compound, space group, system, functional, remark, electron effective mass [m0]
GaAlIn2S3Se, -, two-dimensional crystal, r2SCAN meta-GGA, -, 0.28
monoclinic Au6CsFrSe4, #12, -, DFT (PBEsol), doubtful, 0.32
Ba2YO3F, P4/nmm, -, r2SCAN+D3(BJ), -, 0.68
Mg6SSe5, C2/m, -, r2SCAN meta-GGA, doubtful, 0.31
monoclinic Ga2ZnSe3Te, #5, -, TASK, -, 0.23
monoclinic AgCuLi10O8, #12, -, mBJ, -, 1.39
monoclinic Cd2BaCs2Te4, #12, -, PBEsol+D3(BJ), -, 0.20
MgHg2Zn2Te5, I-4m2, -, r2SCAN meta-GGA, -, 0.08
triclinic Sn4Ge10SiC, #1, -, MGGAC, doubtful: the gap is so narrow that the bands may be inverted, 0.07
monoclinic Sn2Zn2SiGeO10, #5, -, SG4, -, 0.30
RhTeBr, R3m, -, DFT (PBEsol), -, 0.65
RaCoO6At, P312, -, DFT (PBEsol), -, 1.40